Simulation summary

At the PBEsol on r2SCAN geometries level, the point defect La_Nb in niobium(III) nitride in P-6m2 (remark: not checked against measurements) shows a solution energy of La relative to bulk La and bulk Nb of 3.87 eV.

According to HSE, F on O's site next to Mg on Si's site in alpha-quartz SiO2 in P3221 (net spin 1 μB at charge +2 and 0 μB at charge +1) (remark: it has rearranged away from the named sites; from an extrapolated curve; such values missed their lab check) has a structural relaxation energy of the q = +2 state from the atomic positions of the q = +1 state of 1.38 eV and a Huang–Rhys factor in charge state +2, starting from the geometry of charge state +1 of 31.

At the HSE level, an arsenic atom occupying a silicon lattice site complexed with a vanadium atom occupying a silicon lattice site in 4H-carborundum (4H polytype, charge 0, spin 1, on the hexagonal site of Si and the quasi-cubic site of Si, about Cs symmetry, nucleus: C with 2 Si at 1.86 Å, 1 As at 1.89 Å and 1 V at 2.07 Å, 2.07 Å from the atom with the most spin) shows an A_iso(¹³C) of -14.9 MHz, a ¹³C anisotropic hyperfine parameter b (A∥ = a + 2b) of 0.84 MHz, a Voronoi spin population of the atom of 0.007 electrons, a local s-channel spin population (PAW-sphere projection) of -0.005 electrons and a site-projected net spin of p character (PAW sphere) of -0.019 electrons.

According to r²SCAN, an O atom (bonded to 3 Ga; 2.92 Å from the defect) at an O vacancy (charge 0; the missing O was bonded to 3 Ga; nearest metals Ga at 1.5 Å, Ga at 1.6 Å, Ga at 2.1 Å, Ga at 3.2 Å and Ga at 3.4 Å) in a-Ga2O3 (remark: not checked against measurements; a learned potential made the glass; with the core hole its sign may differ) has an initial-state O 1s core-level shift (CLS) from the mean O binding energy in the defect-free film of -0.64 eV and an O 1s binding energy shift in the initial-state approximation, relative to the same atom without the defect of -0.21 eV.

At the rev-vdW-DF2 level, Ir in place of one Mo atom 0.6 Å below the Si-terminated Mo3Si(110) surface shows a vertical position of Ir above the clean surface's outermost atoms of -0.64 angstrom, a shift of Ir from its lattice site of 0.23 angstrom, an Ir–Si NN distance of 2.51 angstrom, an Ir–Mo NN distance of 2.63 angstrom, a Bader charge on Ir of -0.91 e and a Δr_max (host atoms) of 0.07 angstrom.

According to GGA-PBEsol, sphalerite-type ZnO with Si occupying 4.17% of the cation sublattice and compensating vacancies occupying 4.17% of it (σ = 0, single SQS configuration, Zn44Si2O48) (remark: not checked against measurements) has an energy difference from the wurtzite phase, E − E_wurtzite of 15.4 meV per formula unit.

At the r²SCAN level, BN in P63mc (wurtzite structure, in shear on (0001) along [1-100], other stresses relaxed) shows a true (Cauchy) shear stress when sheared by 21% of 62.7 GPa and a true (Cauchy) shear stress when sheared by 24.5% of 68.7 GPa.

At the r²SCAN level, AlP (F-43m) with Sn on 3.12% of the Al sites (7.6×10²⁰ cm⁻³) (periodic array of neutral dopants, at the undoped r2SCAN lattice, no spin-orbit coupling) (remark: the same calculation in HSE06 missed its lab check) shows a theoretical shift in bandgap energy from the undoped to the doped crystal (host-like band edges) of -0.017 eV.

At the LAK with a full core hole on r2SCAN geometries level, an O atom (of a hydroxyl; neighbours Ga at 2.04 Å (which has 5 O), Zn at 2.17 Å (6 O), In at 2.36 Å (5 O); H at 0.972 Å; 0.97 Å from the defect) at interstitial H (charge +1; as a hydroxyl; nearest metals Ga at 2.5 Å, In at 2.5 Å, Ga at 2.8 Å, Zn at 2.9 Å and In at 2.9 Å) in amorphous In-Ga-Zn oxide (In:Ga:Zn = 2:1:3) (remark: such values missed their lab check; a learned potential made the glass) shows an E_onset(with defect) − E_onset(without defect) for the same atom's O K-edge absorption of 1.79 eV and an O K-edge XANES centroid shift (same atom, with defect minus without) of 0.75 eV.

At the PBEsol on HSE06 geometries level, the Mn_Ga-V_N complex in alpha-gallium mononitride (charge -1, spin 2, about C1 symmetry, nucleus: Ga with 3 N at 1.97 to 2.02 Å, 2.76 Å from the atom with the most spin) (remark: may be spin-contaminated; the isotropic part lacks core polarization) shows a ⁶⁹Ga isotropic hyperfine coupling of -241 MHz and an axial hyperfine coupling constant b of ⁶⁹Ga (with A∥ = a + 2b) of -5.99 MHz.

At the rev-vdW-DF2 on r2SCAN+rVV10 geometries level, the reaction Te-O + HF → Te-F + H-O of one molecule with one Te-O bond in TeO2 (amorphous) (for cleavage of one 2.22 Å bond selected for a low transition-state energy, where the attacked Te has 4 O neighbors and the departing O has 2 Te neighbors, with an Te–O–Te angle of 132°) (remark: the same calculation in r2SCAN+rVV10 missed its lab check on reaction energies; a learned potential made the glass; other bonds change too; the molecule splits at another bond first) shows an overall reaction energy from the free gas molecule and guest-free glass to the product (negative if downhill) of -0.32 eV.

At the HSE level, the point defect Cd_Al in wurtzite aluminium nitride in P63mc (charge 0, spin 1/2, about C3v symmetry, nucleus: Al with 4 N at 1.89 to 1.90 Å, 2.8 Å from the atom with the most spin) (remark: the isotropic part lacks core polarization) shows a principal ²⁷Al hyperfine coupling of smallest magnitude of 5.05 MHz, an aluminum-27 A-tensor principal value ranked second by magnitude of 5.05 MHz and a largest-magnitude principal component of A(²⁷Al) of 6.08 MHz.

At the RPBE level, a single Co adatom on the Cu(100) surface alloy with 25 at.% Bi in the outermost layer (remark: the same calculation in r2SCAN+rVV10 missed its lab check on metal adatoms; the adatom is metastable, as it's lower once it enters or rearranges the surface; the added element's arrangement is assumed) shows an adatom binding energy relative to the free atom (negative = bound) of -2.221 eV.

According to PBEsol on rescaled r2SCAN geometries, a freestanding 0.71 nm thick membrane with (111) surface orientation, made of scandium trialuminide in Pm-3m (3 atomic layers thick, top surface covered by an ordered oxygen overlayer at 3.5 atoms nm⁻², T = 300 K, current ∥ [10-1]) (remark: not checked against measurements; for the clean film: very sensitive to the Fermi level) has a ballistic conductance ratio G/G_clean (same crystallographic direction) of 1.34.

According to ωB97M-V/SMD//B3LYP-D4, the aqueous cleavage of the Si-Ge bond of Si(OH)2-Ge on an edge of a ten-atom cage cut from silicon and capped with H, as on a (100) face, with Si elsewhere (a cluster model of SiGe) by F⁻ (with 3 extra explicit water molecules and 1 M etchant, via an associative route) (remark: this method missed its lab check) has a reactant complex (RC) electronic energy relative to infinitely separated reactants of -63.3 kJ mol⁻¹, an electronic energy of TS1 (Si–F bond formation) relative to the isolated reactants of -41.8 kJ mol⁻¹, a first-intermediate (adduct) electronic energy relative to the free reactants of -64.1 kJ mol⁻¹, a ΔE(TS2, Si–Ge cleavage) relative to separated reactants of -64.7 kJ mol⁻¹, a ΔEel(separated reactants → IM2, bond broken and new group on the central atom) of -81.2 kJ mol⁻¹ and an E_elec(TS3, H transfer) − ΣE_elec(isolated reactants) of -48.1 kJ mol⁻¹.

At the HSE level, the point defect Zn_Hf in hafnium zirconate in Pc (polar orthorhombic phase, Hf and Zr in alternate (001) planes, charge -1, spin 1/2, about C1 symmetry, nucleus: Zn with 6 O at 2.09 to 2.26 Å, part of the defect, 2.09 Å from the atom with the most spin) (remark: this charge is never the stable one; the isotropic part lacks core polarization) shows a ⁶⁷Zn Fermi contact parameter a of -14.5 MHz and a Zn-67 anisotropic HFCC A_dip (A∥ = A_iso + 2A_dip) of 0.58 MHz.

At the HSE level, the point defect Ag_Ti in rhombohedral barium metatitanate in R3m shows a FWHM at room temperature of the luminescence from electron capture by a centre of charge -2 of 0.69 eV.

At the RPBE level, the Al-decorated coherent Rh(111)/Ru(0001) interface (1 solute per 0.75 nm², 1:1 surface unit cell match, twist angle 0°, Ru strain -0.6% and -0.6%) (remark: the same calculation in r2SCAN missed its lab check; an idealized interface, with no sites tried inside the Ru; the conductor would break within itself first) shows a Δ(2γ_int) per solute atom in the Rice-Wang model, solute on the Ru fracture surface (negative = embrittling) of 1.30 eV.

According to r2SCAN on HSE06 geometries, the Nb_Zr-F_i complex in monoclinic zirconium(IV) oxide in P21/c (defect charge +1, electron spin 1/2, point symmetry ~C1) (remark: a lower, rearranged state exists) has a total net spin on fluorine atoms of 0.09 electrons, a total net spin on niobium atoms of 0.00 electrons, a total net spin on oxygen atoms of 0.93 electrons and a total net spin on zirconium atoms of -0.02 electrons.

According to HSE06 on r2SCAN geometries, an O atom (bonded to 1 In and 2 Ga; 2.91 Å from the defect) at interstitial H (charge +1; as a hydroxyl; nearest metals Ga at 2.5 Å, In at 2.6 Å, Ga at 2.7 Å, Ga at 2.8 Å and In at 3.2 Å) in amorphous In-Ga mixed oxide with a molar In-to-Ga ratio of 1:2 (remark: such values missed their lab check; a learned potential made the glass) has an electric quadrupole coupling constant C_Q of the O-17 nucleus of 6.33 MHz.

According to transition-state theory with Eckart tunneling on PBE0-D3(BJ)//ωB97X-D3(BJ), the gas-phase ligand exchange SiH2I2 + Al(CH3)2Cl → SiHClI2 + AlH(CH3)2 (remark: not checked against measurements) has a decadic logarithm of the reaction rate constant in cm³ per molecule per second at 100 °C in the high-pressure limit of -24.6, a decadic logarithm of the reaction rate constant in cm³ per molecule per second at 200 °C in the high-pressure limit of -22.6, a decadic logarithm of the reaction rate constant in cm³ per molecule per second at 300 °C in the high-pressure limit of -21.3 and a decadic logarithm of the reaction rate constant in cm³ per molecule per second at 400 °C in the high-pressure limit of -20.3.

According to HSE06 ΔSCF, an O atom (bonded to 2 Si at 1.62 to 1.63 Å with an angle of 136°; 4.8 Å from the defect's centre; 2.6 Å into the amorphous SiO2 from the interface) at an O vacancy (charge 0; 4.8 Å into the amorphous SiO2 from the interface) in a stack of a-Al2O3 on a-SiO2 (remark: atoms' shifts narrowly missed their lab check; one small model of the interface; includes this model's interface dipole) has an O 1s chemical shift from the average binding energy in the bulk-like region of the amorphous Al2O3 in the absence of the defect of 0.68 eV.

According to r2SCAN+rVV10, the band of the O-H stretch of hydrogen-bonded OH bonded to two Hf (the 3rd highest in wavenumber of 3 such; one mode per cell) at the reacting site after the step O-H* + TiCl4 → O-TiCl3* + HCl on hydroxylated m-HfO2(-111) (2.3 terminal OH and 2.3 μ-OH per nm²) (1.3 nm² surface cell) (remark: such values missed their lab check in r2SCAN+rVV10; the product may have lower forms; rough for a hydrogen-bonded group) has a fundamental frequency in the Morse oscillator model of 2762 1/cm.

At the PBEsol ΔSCF on HSE06 geometries level, an O atom (bonded to 2 Si at 1.61 Å with an angle of 149°; 4.4 Å from the defect's centre; 3.8 Å into the amorphous SiO2 from the interface) at a Si dangling bond (backed by two N and one O) with added O (charge -1; 0.1 Å into the amorphous Si3N4 from the interface) in a stack of SiO2 film on Si3N4 (remark: atoms' shifts narrowly missed their lab check; one small model of the interface; a lower structure may be missing) shows an O 1s chemical shift from the average binding energy in the bulk-like region of the amorphous SiO2 in the absence of the defect of -0.48 eV, an initial-state term of the O 1s XPS chemical shift, measured from the mean peak position within the amorphous SiO2 layer of the model without the defect of -0.45 eV and an O 1s final-state shift, referenced to the mean peak position in the interior of the pristine amorphous SiO2 of -0.03 eV.